Task: estimate the GGA-PBEsol result for Cs2VOF5 (I4mm, no. 107).
Answer: total (electronic + ionic) dielectric constant 7

Q: What does DFT-LDA give for Li4OCl2 (I4/mmm, no. 139)?
A: The atomic volume is 12 Å3/atom.

Q: What does r²SCAN give for L12 Co3Pt?
A: The atomic volume is 12 Å3/atom.

Q: What does N12 give for InSeO3F (P21/m, no. 11)?
A: The average electron effective mass is 0.58 m_0.

Task: estimate the DD-PBE0 result for NaCuSe (Cmcm, no. 63) (at 8 GPa).
Answer: computed lowest direct bandgap 2.881 eV

Q: What does PET-OMAD-S (machine-learned potential) give for Y2SSe2 (Immm, no. 71) (-3% biaxial strain in the (100) plane)?
A: The energy relative to the unstrained structure is 20.02 meV/atom and the mean in-plane stress (negative in compression) is -4.292 GPa.

Task: estimate the MACE-MPA-0 (machine-learned potential) result for Mo3Al (Immm, no. 71).
Answer: bulk elastic modulus 240 GPa

Q: What does SCAN give for CsLiPdF6 (P312)?
A: The computed band gap Eg is 3.1 eV.

Task: estimate the r2SCAN+rVV10 result for CuPdAs (F-43m, no. 216).
Answer: ΔEf -0.1 eV per atom

Task: estimate the r²SCAN result for HfTaInAl (P4mm).
Answer: DOS near EF (about ±0.2 eV) 0.426 states/eV per atom, direction-averaged Drude plasma frequency 4.352 eV, unscreened plasma energy in the basal plane 4.673 eV, direction-averaged ρλ 16.18 10⁻¹⁶ Ω m² and in-plane ρλ product 13.77 10⁻¹⁶ Ω m²

Task: estimate the DD-r2SCANH result for MgCd5Se6 (P3m1, no. 156).
Answer: computed lowest direct bandgap 2.230 eV

Task: estimate the PET-OMat-S (machine-learned potential) result for NaInTe2 (I-42d, no. 122).
Answer: elastic modulus C44 9.89 GPa, Poisson's ratio (Voigt–Reuss–Hill average) 0.356, longitudinal sound velocity vl (polycrystalline) 2.676 km/s, vt (polycrystal) 1.265 km/s and θD from the mean sound velocity 124.1 K

Q: What does GGA-PBEsol give for LuBiO4 (C2/c, no. 15) (remark: doubtful)?
A: The total (electronic + ionic) dielectric constant is 24.

Task: estimate the r²SCAN result for NiRuAl2 (I-4m2, no. 119).
Answer: crystal density 6.910 g/cc, ⟨dNN⟩ 2.494 Å, unit-cell parameter a 3.527 Å, lattice constant c 8.255 Å and Ru-site bond length averaged over the 12 nearest neighbours 2.641 Å

Task: estimate the r2SCAN+rVV10 result for MoRuNiAl (F-43m, no. 216).
Answer: atomic volume 13 Å3/atom

Q: What does MACE-MPA-0 (machine-learned potential) give for Nb3Au2 (I4/mmm)?
A: The ΔEf is -0.1 eV per atom.